Simulation summary

Crystal & Space group & System & Functional & Result \\
\hline
orthorhombic Zr$_{2}$Ir$_{3}$Si$_{5}$ & Ibam, no. 72 & - & r2SCAN meta-GGA & net magnetization 0.00 μB/atom \\
Fe3Sn4 & C2/m & (20-1) surface & RPBE & adsorption energy of CO calculated with the RPBE functional -1.00 eV; adsorption energy of COOH calculated with the RPBE functional 0.03 eV; RPBE adsorption energy difference (CO minus COOH) -1.03 eV \\
orthorhombic Cs$_{2}$Mg$_{3}$SnP$_{4}$ & Ibam, no. 72 & - & HSE06 hybrid DFT & calculated E$_{g}$^dir 2.19 eV; calculated band-gap energy (incl. SOC) 2.19 eV \\
trigonal NiAs$_{2}$O$_{6}$ & P$\bar{3}$1m, no. 162 & - & r2SCAN, with faces that a learned potential relaxed and DFT didn't & energy of formation of a 5 nm nanocrystal based on surface slabs optimised with an ML potential instead of DFT -1.211 eV/atom \\
delafossite AgFeO$_{2}$ & R$\bar{3}$m, no. 166 & - & r2SCAN+U & bulk elastic modulus 149 GPa \\
hexagonal CaGe$_{3}$O$_{4}$ & P$\bar{6}$2c, no. 190 & (10$\bar{1}$2)-oriented surface & r2SCAN meta-GGA & surface energy 0.62 J/m^2 \\
rhombohedral PtIn$_{17}$Se$_{27}$ & R3, no. 146 & - & r2SCAN+rVV10 & E$_{form}$ -0.64 eV/atom \\
orthorhombic Zr$_{2}$AlSi & Amm2, no. 38 & - & r2SCAN meta-GGA & G 80 GPa; Young's modulus 199 GPa \\
cubic Nb$_{3}$Te & Pm$\bar{3}$n, no. 223 & (221)-oriented surface & DFT-LDA & vacuum work function 3.99 eV \\
tetragonal TiNb$_{2}$N & P4/nmm, no. 129 & - & r2SCAN meta-GGA & volume 14.1 Å³ per atom \\
Rb2Se3 & Cmc21 & - & r2SCAN+rVV10 & bulk elastic modulus 18 GPa \\
Sc3TcGa2 & Cmmm & - & r2SCAN meta-GGA & E$_{form}$ -0.59 eV/atom \\